Simulation summary

gas-phase dissociative electron attachment e⁻ + SnEtCl2 → SnEtCl + Cl⁻ / ωB97M-V//ωB97X-D3(BJ) (remark: not checked against measurements) / thermochemical reaction threshold ΔE(0 K): -0.96 eV
reaction (Cp)* → CHCHCHCHCH* on Al-terminated θ-CuAl2(001) / harmonic transition-state theory on optB88-vdW//rev-vdW-DF2 (remark: the same calculation in rev-vdW-DF2 missed its lab check on barriers) / log10 of the forward rate coefficient in s⁻¹ at 200 °C: -1.8 / log10 of the forward rate coefficient in s⁻¹ at 300 °C: 0.6 / log10 of the forward rate coefficient in s⁻¹ at 400 °C: 2.3 / log10 kr (s⁻¹) for the reverse reaction at 300 °C: 1.3
gas-phase reaction SiH3(NsBu2) → SiH2(NsBu2) + H / PBE0-D3(BJ) / bond strength as the dissociation enthalpy at T = 298 K: 350.1 kJ mol⁻¹ / entropy change of the reaction at 298 K and 1 bar: 114 J/(mol K)
reaction CHF=CH(g) + e⁻ → C2H2(g) + F⁺(g) + 2e⁻, parent molecule: 2-fluorovinyl radical / PBE0-D3(BJ)//ωB97X-D3(BJ) (remark: not checked against measurements) / thermochemical reaction threshold ΔE(0 K): 19.62 eV